Computed values

monolayer of MoS2, then modified (S replaced by 2 O: 5.7 per nm²), recoil ejection of SO3 from the surface, kick along the outward normal to the group SO3 as a whole with ligands that it shared with its neighbours, which has 1 S-O and 1 O-Mo bonds to the surface and whose S lies 0.71 Å below the highest atom, 1.40 nm² cell at 0 K, one trajectory after a recoil of 2.007 eV by r2SCAN molecular dynamics (remark: may be off, as the trajectory didn't conserve energy well) → kinetic energy of the SO3 centre-of-mass motion normal to the surface after 29.04 fs 0.80 eV, kinetic energy of the SO3 centre-of-mass motion normal to the surface after 74.04 fs 0.44 eV, kinetic energy of the SO3 centre-of-mass motion normal to the surface after 122.04 fs 0.36 eV, kinetic energy of the SO3 centre-of-mass motion normal to the surface after 179.04 fs 0.33 eV, kinetic energy of the SO3 centre-of-mass motion normal to the surface after 236.04 fs 0.31 eV